Simulation summary

* orthorhombic YF₃ (Pnma, No. 62): r²SCAN heat of formation -4.49 eV per atom; vs experiment: formation enthalpy = -1718 kJ/mol (orthorhombic)